DFT results

Within DFT (r2SCAN), Ni5GaS [P4/mmm] is found to have a phonon-limited resistivity at 300 K of 32 μΩ cm.